Task: estimate the HSE06 result for a Nb–S defect pair (Nb_Hf–S_O) in monoclinic hafnia (charge -1, spin 1, on the O site with 3 Hf at a mean 2.08 Å, about C1 symmetry, nucleus: Nb with 6 O at 2.16 to 2.25 Å and 1 S at 2.34 Å, part of the defect and with the most spin) (remark: not checked against measurements).
Answer: ⁹³Nb quadrupolar coupling constant (CQ) 66.7 MHz and asymmetry parameter of the electric-field-gradient (EFG) tensor 0.12